We ran DFT (r2SCAN) on Sc3AsP2 (P-3m1) and found that its bulk modulus is 99 GPa.
When Ti₃Cu₂Au₂ (I4/mmm) is calculated with DFT (r2SCAN), the states at Fermi level with spin-orbit coupling is 0.36 per eV per atom.
When Na6IrO6(O2) (P-1) is calculated with DFT (r2SCAN), the resistivity times mean free path along worst axis is 354 ×10⁻¹⁶ Ω m² and the spin polarisation of current is 100 %.
When V₂CrFe (P4/mmm) is calculated with DFT (r2SCAN), the mean spins with what they induce (V) is 1.62 μB, the mean spins with what they induce (Cr) is 1.78 μB and the mean spins with what they induce (Fe) is 2.03 μB.